compound	symmetry	functional	result
TaRu₃B	Pm-3m, no. 221	DFT-PBEsol	logarithmically averaged phonon energy ħω_log 20.9 meV; λ × mean-squared phonon energy 122 meV²
CaOs2Si2	I4/mmm	DFT-PBEsol	logarithmically averaged phonon energy ħω_log 17.3 meV; λ × mean-squared phonon energy 152 meV²
Ba2MgSi	P4/nmm	DFT-PBEsol	logarithmically averaged phonon energy ħω_log 7.0 meV; λ × mean-squared phonon energy 29 meV²
TaV₂Os	Fm-3m, no. 225	DFT-PBEsol	logarithmically averaged phonon energy ħω_log 23.3 meV; λ × mean-squared phonon energy 146 meV²
Li3Ge	Fm-3m	DFT-PBEsol	logarithmically averaged phonon energy ħω_log 18.0 meV; λ_L (clean limit) 40 nm; clean-limit coherence length 1074 nm; λ × mean-squared phonon energy 336 meV²
Ra3Au	P-3m1	DFT-PBEsol	logarithmically averaged phonon energy ħω_log 4.3 meV; λ × mean-squared phonon energy 10 meV²
Mg₃PbO	Pm-3m, no. 221	DFT-PBEsol	logarithmically averaged phonon energy ħω_log 13.0 meV; λ × mean-squared phonon energy 90 meV²
TlInPb2	P4/mmm	DFT-PBEsol	logarithmically averaged phonon energy ħω_log 4.8 meV; λ_L (clean limit) 34 nm; clean-limit coherence length 207 nm; superconducting gap variation over the Fermi surface 30 %; λ × mean-squared phonon energy 39 meV²
YPd₂B₂C	I4/mmm, no. 139	DFT-PBEsol	logarithmically averaged phonon energy ħω_log 19.5 meV; λ_L (clean limit) 60 nm; clean-limit coherence length 12 nm; superconducting gap variation over the Fermi surface 60 %; λ × mean-squared phonon energy 1483 meV²
Li3AuH	Pm-3m	DFT-PBEsol	logarithmically averaged phonon energy ħω_log 33.2 meV; λ_L (clean limit) 45 nm; clean-limit coherence length 1794 nm; λ × mean-squared phonon energy 1384 meV²
half-Heusler MgNiBi	-	DFT-PBEsol	logarithmically averaged phonon energy ħω_log 13.7 meV; λ × mean-squared phonon energy 81 meV²
YbZr3Ag2	P4/mmm	DFT-PBEsol	logarithmically averaged phonon energy ħω_log 10.6 meV; λ_L (clean limit) 71 nm; clean-limit coherence length 156 nm; superconducting gap variation over the Fermi surface 114 %; λ × mean-squared phonon energy 112 meV²
HfNbCN	P4/mmm, no. 123	DFT-PBEsol	logarithmically averaged phonon energy ħω_log 27.3 meV; λ_L (clean limit) 35 nm; clean-limit coherence length 65 nm; superconducting gap variation over the Fermi surface 35 %; λ × mean-squared phonon energy 1249 meV²
KSrHg₂	P4/mmm, no. 123	DFT-PBEsol	logarithmically averaged phonon energy ħω_log 4.2 meV; λ_L (clean limit) 61 nm; clean-limit coherence length 213 nm; superconducting gap variation over the Fermi surface 50 %; λ × mean-squared phonon energy 31 meV²
Ac2Cu2Se	R-3m	DFT-PBEsol	logarithmically averaged phonon energy ħω_log 6.7 meV; λ_L (clean limit) 69 nm; clean-limit coherence length 2037 nm; λ × mean-squared phonon energy 47 meV²
YTh₂	I4/mmm, no. 139	DFT-PBEsol	logarithmically averaged phonon energy ħω_log 9.1 meV; λ_L (clean limit) 57 nm; clean-limit coherence length 207 nm; superconducting gap variation over the Fermi surface 29 %; λ × mean-squared phonon energy 67 meV²